Computed values

Within DFT-r2SCAN, a Si dopant on a Cu site (site 1 of 2) in BaCu3O4 [Cmmm] (1 in 12) (remark: doubtful: the moment doesn't fit the electron count, so bands are partly filled on this k-mesh) is found to have a total spin moment ms of the cell of 3.496 Bohr magnetons and a largest on-site spin moment of 0.525 Bohr magnetons.
Within DFT-PBEsol, a Bi dopant on a Pb site (site 2 of 2) in Pb3SnSe4 [Cmmm] (16.7% Bi) (remark: doubtful) is found to have a total spin moment ms of the cell of 0.140 Bohr magnetons and a largest on-site spin moment of 0.032 Bohr magnetons.